Calculated properties

According to r2SCAN+rVV10, Hf0.5Zr0.5O2 (Pca2₁) (clamped to the polar phase's (001) plane at -3% biaxial strain, in its own lowest orientation, one quasi-random Hf16Zr16O64 cell) (remark: not checked against measurements) has a shortest edge of the pseudocubic cell of 4.889 Å, a middle edge of the pseudocubic cell of 5.093 Å and a longest edge of the pseudocubic cell of 5.305 Å.

According to r²SCAN, ferroelectric Pca21-phase ZrO2 with uncompensated V_O (3.12% of O sites) (stress-free, Zr32O62 cell, single domain, axis 1 the long one and 3 along the polarization as counted from fluorite) (remark: not checked against measurements) has a piezoelectric constant e33 of -1.82 C/m², a piezoelectric constant e31 of -1.70 C/m², a piezoelectric constant e32 of -1.82 C/m², a piezoelectric constant e15 of -0.27 C/m² and a piezoelectric constant e24 of 0.72 C/m².

At the DD-r2SCAN level, the (C_{Si}–As_{Si}) defect complex in diamond cubic elemental silicon (net spin 1 μB at charge 0 and 0 μB at charge -1) (remark: the pair isn't bound at some charges; such values missed their lab check) shows a relaxation energy (charge 0, from the geometry of charge -1) of 0.14 eV, a Huang Rhys factor (charge 0, from the geometry of charge -1) of 4.3, an effective phonon energy (charge 0, along the 0/-1 configuration coordinate) of 31 meV, a relaxation energy (charge -1, from the geometry of charge 0) of 0.13 eV, a Huang Rhys factor (charge -1, from the geometry of charge 0) of 4.1 and an effective phonon energy (charge -1, along the 0/-1 configuration coordinate) of 32 meV.

At the RPBE//rev-vdW-DF2 level, the elementary step SiF3I* → SiF3* + I* on the Si-terminated (011) surface of PtSi (axes b < a < c) (remark: not checked against measurements) shows a reaction energy (each species adsorbed separately) of -1.44 eV.

According to r²SCAN, an As_{Ti} center in anatase (titanium(IV) oxide) has a distance from the As atom to its nearest neighbour, O (charge +1) of 1.83 Å and a displacement of the As atom from the lattice site (charge +1) of 0.00 Å.

According to PBEsol ΔSCF on r2SCAN+rVV10 geometries, an N atom (bonded to H and 2 C) of gaseous N,N'-diisopropylacetamidine (HiPr-amd) (isolated molecule) has a core-level N 1s binding energy (from the vacuum level, calibrated to one measured line) of 404.79 eV and a core-level N 1s binding-energy shift (relative to N bonded to 3 H in gaseous NH3) of -0.73 eV.

According to optB88-vdW on rev-vdW-DF2 geometries, an ordered monolayer of the alkyne C14H26 (R-C≡CH → RCC* + ½ H2, R = dodecyl) on adsorbate-free Ru(0001) surface (3.97 molecules per nm², 1 per cell) (remark: not checked against measurements; noisy by about 0.05 eV) has a work function of the uncoated surface of 5.32 eV.

At the transition-state theory on optB88-vdW//r2SCAN+rVV10 level, tetrakis(dimethylamido)hafnium adsorbed on a full inhibitor layer of butanethiol (bound by BuSH → C4H9S* + ½ H2; 5.6 per nm²), less one molecule per cell, on bare Cu(110) (1.08 nm² cell, gas at 10 Pa) (remark: not checked against measurements; with estimated vibrations) shows a log10 of the equilibrium fractional coverage by the intact molecule, ignoring reactions (250 °C) of -6.2.

According to DD-RSH-CAM, an O_{i} center in CuAu-ordered GaAlAs2 (an ordered alloy) (remark: a lower state may be missing; this method missed its lab check) has a transition level above valence band (0/-2) of 1.22 eV and a transition level below conduction band (0/-2) of 0.82 eV.

According to ωB97X-D3(BJ), gaseous S3⁺ (doublet, rearranged, cation of: trisulfur) has a harmonic wavenumber (mode 1 of 3 in ascending order) of 236 cm-1, a harmonic wavenumber (mode 2 of 3 in ascending order) of 562 cm-1 and a harmonic wavenumber (mode 3 of 3 in ascending order) of 728 cm-1.

According to rev-vdW-DF2//r2SCAN+rVV10, the reaction Ru(C5H5)* + H2 → RuH(C5H5)* + H* (with that H on an atom that held the fragment) on amorphous SiO2 with 4.1 OH per nm², carrying the product of O-H* + RuCp2 → O-Ru(C5H5)* + CpH (1.45 nm² cell) (remark: not checked against measurements; one patch of a glass that a learned potential made; the precursor's own reaction is doubtful; the slab has a lower form) has an activation barrier (from the adsorbed state) of 0.89 eV, a transition-state energy (relative to the separated reactants) of 0.57 eV and a reaction energy (from the separated reactants to the adsorbed products) of 0.48 eV.

According to r²SCAN, an O atom (bonded to 2 Ga and 1 Zn at 1.86 to 1.99 Å) in amorphous mixed oxide of indium, gallium and zinc in the atomic proportions 1:3:6 (defect-free, quenched sample 3) (remark: such values missed their lab check; a learned potential made the glass) has a quadrupole coupling C_Q of ¹⁷O of 5.64 MHz and a field-gradient asymmetry η of 0.26.